Calculations on SrCa12Zn6 (Im-3) with r²SCAN yield an imaginary part of the interband dielectric function at 3 eV of 1.9 and an imaginary part of the interband dielectric function at 5 eV of 3.4.

With r²SCAN, we obtain for CaSc4 (I4/mmm) a principal EFG component Vzz at the Ca site of -1.67 ×10²¹ V/m², a quadrupole asymmetry parameter for calcium of 0.00, a magnitude of the Ca quadrupole coupling constant of 1.65 MHz and a maximum calcium nuclear quadrupole resonance (NQR) frequency of 0.354 MHz.

With r2SCAN+rVV10, we obtain for C11H9F3RuS (P-1, no. 2) an electron band mass of 10.00 mₑ.

Calculations on Cs2TlMnBr6 (Fm-3m) with HSE yield a max abs(m) in Mn atomic spheres of 4.39 μ_B.

Calculations on HfZrZn2In (Amm2, no. 38) with r²SCAN yield an imaginary part of the interband dielectric function at 3 eV of 14 and an imaginary part of the interband dielectric function at 5 eV of 10.

With r²SCAN, we obtain for CrFe2 (I4/mmm, no. 139) a mean imaginary dielectric constant ε₂ due to interband transitions at wavelengths of 800 to 2500 nm of 36.

With r²SCAN, we obtain for ScMoN2 (R-3m) a V/N of 10.5 Å³ per atom.

With r²SCAN, we obtain for Ag4In3 (I4/mmm) an optical absorption per unit volume of a small spherical particle in water between 400 and 700 nm of 9.0 μm²/μm³ and an optical absorption per unit volume of a small spherical particle in water between 700 and 1350 nm of 2.5 μm²/μm³.

Calculations on cuprosklodowskite (CuU2Si2O10(OH)2·6H2O) with r2SCAN shifted to the HSE06 gap yield a direct absorption onset at α = 1 μm⁻¹ of 4.83 eV, a calculated absorption onset relative to the band gap of 0.69 eV, a direct absorption onset at α = 10 μm⁻¹ of 4.94 eV, a direct absorption coefficient at 589 nm of 0.00 per μm and an ideal PCE at 0.5 μm absorber thickness (direct transitions only) of 0.0 %.

With r2SCAN+rVV10, we obtain for Ba3InAs3 (Pnma, no. 62) a calculated VBM–CBM gap of 0.75 eV.

With r²SCAN, we obtain for YRu2Ge2B (P4/mmm, no. 123) a modulus of rigidity of 83.0 GPa, an elastic modulus of 214 GPa, a Poisson's ratio of 0.29, a crystallographic density Dx of 7.97 g cm⁻³, a B of 170 GPa and an A^U of 1.3.

Calculations on Y3PtGe3 (C2/m, no. 12) with r²SCAN yield a formation energy per atom of -1.08 eV atom⁻¹.

With r²SCAN, we obtain for NbWRhIr (I-4m2, no. 119) a mean imaginary dielectric constant ε₂ due to interband transitions at wavelengths of 800 to 2500 nm of 18.

Calculations on Na4PuO4(OH)3·2H2O (P-1, no. 2) with r²SCAN yield a calculated direct gap Eg^dir of 2.34 eV and a calculated SOC-corrected band gap of 1.79 eV.

With r2SCAN+rVV10, we obtain for Ag2BiAlSe4 (Pmn21) a mean Bader atomic volume of silver of 23.3 Å3, a mean Bader atomic volume of bismuth of 28.5 Å3, a mean Bader atomic volume of aluminum of 6.3 Å3 and a mean Bader atomic volume of selenium of 33.3 Å3.

Calculations on Ti2Fe2IrPtAl2 (P-4m2, no. 115) with r²SCAN yield a minimum Ti–Fe interatomic distance of 2.59 Å, a minimum Ti–Ir interatomic distance of 2.59 Å, a minimum Fe–Al interatomic distance of 2.60 Å and a minimum Pt–Al interatomic distance of 2.61 Å.